Calculated properties

formula  system  theory  remark  result
monoclinic hafnia  N_O-N_O associate, on O bonded to 3 Hf at 2.08 Å on average and O bonded to 3 Hf at 2.08 Å on average, magnetization 1 μB per cell at charge +3 and 2 μB per cell at charge +2, not the lowest-energy form at charge +3  HISS  it has rearranged away from the named sites; the spin is unsure; this method missed its lab check  (3+/2+) triple donor level above the valence band 2.36 eV; (3+/2+) triple donor level below the conduction band 4.21 eV
Bi atom dissolved interstitially in amorphous La₂O₃  ground-state site in each structural model, averaged over models  r2SCAN  not checked against measurements; a learned potential made the glass  (3+/1+) transition level above the valence band 1.66 eV; (1+/1-) transition level above the valence band 2.23 eV